Calculated properties

HgMnSe4C4N4 [I-4, #82] / DFT-r2SCAN / magnetic moment per atom: 0.00 μ_B/atom
Ag5O10P2 [P-1, #2] / DFT-r2SCAN / magnetic moment per atom: 0.00 μ_B/atom